compound & space group & theory & ΔEf [eV per atom] \\
\hline
Ta3Si5Ge8 & Pmm2 & PET-MAD-S 1.6 (machine-learned potential) & 0.46 \\